formula & space group & case & functional & remark & result \\
\hline
baddeleyite (zirconium(IV) oxide) & - & niobium replacing zirconium adjacent to strontium replacing zirconium, charge -2, spin 1/2, about C1 symmetry, nucleus: O with 1 Zr at 1.99 Å, 1 Nb at 2.01 Å and 1 Sr at 2.44 Å, 2.01 Å from the atom with the most spin & PBEsol on HSE06 geometries & the sign means little, as η is near 1 & ¹⁷O quadrupolar coupling constant CQ 1.53 MHz \\
monoclinic hafnium(IV) oxide & - & silicon replacing hafnium adjacent to tantalum replacing hafnium, charge 0, spin 1/2, about C1 symmetry, nucleus: O with 1 Si at 1.67 Å and 2 Hf at 2.11 to 2.17 Å, 1.67 Å from the atom with the most spin & r2SCAN on HSE06 geometries & - & ¹⁷O quadrupolar coupling constant CQ -2.84 MHz; site spin magnetisation (Voronoi-cell integration) 0.053 electrons \\
alpha-aluminum(III) oxide & - & interstitial nickel atom, charge +1, spin 1/2, about Ci symmetry, nucleus: O with 4 Al at 1.88 to 2.05 Å and 1 Ni at 2.01 Å, 2.01 Å from the atom with the most spin, mean of 4 alike & r2SCAN on HSE06 geometries & - & ¹⁷O quadrupolar coupling constant CQ 1.79 MHz; site spin magnetisation (Voronoi-cell integration) 0.035 electrons \\
cubic Y2O3 & Ia-3 & Bi on Y's site, charge -3, spin 1/2, on the Y site with 6 O at a mean 2.28 Å, about C1 symmetry, nucleus: O with 3 Y at 2.14 to 2.26 Å, 3.26 Å from the atom with the most spin & r2SCAN on HSE06 geometries & this charge is never the stable one & ¹⁷O quadrupolar coupling constant CQ -1.26 MHz; site spin magnetisation (Voronoi-cell integration) 0.019 electrons \\
rocksalt magnesium monoxide & - & boron replacing magnesium adjacent to boron replacing magnesium, charge +1, spin 1/2, about C2 symmetry, nucleus: O with 1 B at 1.43 Å and 4 Mg at 2.01 to 2.41 Å, 1.43 Å from the atom with the most spin, mean of 2 alike & r2SCAN on HSE06 geometries & this charge is never the stable one & ¹⁷O quadrupolar coupling constant CQ -4.66 MHz; site spin magnetisation (Voronoi-cell integration) 0.065 electrons \\
hafnium zirconate & Pc, No. 7 & scandium replacing hafnium adjacent to a vacant oxygen site, polar orthorhombic phase, Hf and Zr in alternate (001) planes, charge +2, spin 1/2, on the O site with 2 Hf and 1 Zr at a mean 2.11 Å, about C1 symmetry, nucleus: O with 2 Zr at 2.17 to 2.27 Å and 1 Sc at 2.24 Å, with the most spin & r2SCAN on HSE06 geometries & - & ¹⁷O quadrupolar coupling constant CQ -11.8 MHz; site spin magnetisation (Voronoi-cell integration) 0.716 electrons \\
monoclinic gallium sesquioxide & - & iron replacing gallium adjacent to zinc replacing gallium, charge +2, spin 3, on the Ga site with 4 O at a mean 1.84 Å and the Ga site with 6 O at a mean 2.00 Å, about C1 symmetry, nucleus: O with 2 Ga at 1.82 to 1.96 Å and 1 Fe at 1.98 Å, 1.98 Å from the atom with the most spin & r2SCAN on HSE06 geometries & the ground state is unsure & ¹⁷O quadrupolar coupling constant CQ 4.53 MHz; site spin magnetisation (Voronoi-cell integration) 0.187 electrons \\
α-quartz SiO2 & P3221 & Hf on Si's site next to Zr on Si's site, charge -1, spin 1/2, about C1 symmetry, nucleus: O with 1 Hf at 1.92 Å and 1 Zr at 1.98 Å, 1.98 Å from the atom with the most spin & PBEsol on HSE06 geometries & a lower, rearranged state exists; the sign means little, as η is near 1 & ¹⁷O quadrupolar coupling constant CQ 1.46 MHz \\
rutile SnO2 & P42/mnm & Rh on Sn's site, charge +1, spin 1, about D2h symmetry, nucleus: O with 1 Rh at 1.96 Å and 2 Sn at 2.10 to 2.13 Å, 1.96 Å from the atom with the most spin, mean of 4 alike & r2SCAN on HSE06 geometries & the sign means little, as η is near 1 & ¹⁷O quadrupolar coupling constant CQ 5.10 MHz \\
hafnon (hafnium(IV) silicate) & - & fluorine replacing oxygen adjacent to a vacant hafnium site, charge 0, spin 1/2, about C1 symmetry, nucleus: O with 1 Si at 1.61 Å and 2 Hf at 2.13 to 2.27 Å, 2.73 Å from the atom with the most spin & DD-PBE0 on HSE06 geometries & this charge is never the stable one; the sign means little, as η is near 1 & ¹⁷O quadrupolar coupling constant CQ -2.80 MHz \\
α-quartz germanium(IV) oxide & P3₁21, No. 152 & aluminum replacing germanium adjacent to a vacant oxygen site, charge 0, spin 1/2, about C1 symmetry, nucleus: O with 2 Ge at 1.74 to 1.78 Å, 1.78 Å from the atom with the most spin & r2SCAN on HSE06 geometries & the sign means little, as η is near 1 & ¹⁷O quadrupolar coupling constant CQ -6.42 MHz \\
rutile TiO2 & P42/mnm & Os on Ti's site, charge -1, spin 1/2, about C2h symmetry, nucleus: O with 2 Ti at 1.94 to 1.95 Å and 1 Os at 2.00 Å, 2.0 Å from the atom with the most spin, mean of 2 alike & r2SCAN on HSE06 geometries & - & ¹⁷O quadrupolar coupling constant CQ -3.03 MHz; site spin magnetisation (Voronoi-cell integration) 0.048 electrons \\